{"compound": "ordered In0.4Ga0.6P0.8Sb0.2", "space_group": "No. 160", "system": "-1.5% axial strain in the [11-20] direction", "method": "r2SCAN", "cell parameter a [Å]": 4.081, "c lattice constant [Å]": 50.26, "D_calc [g/cm^3]": 4.752, "mean nearest-neighbour distance [Å]": 2.432, "smallest first-neighbour distance of indium [Å]": 2.515, "maximum first-shell In–neighbour separation r_max [Å]": 2.560}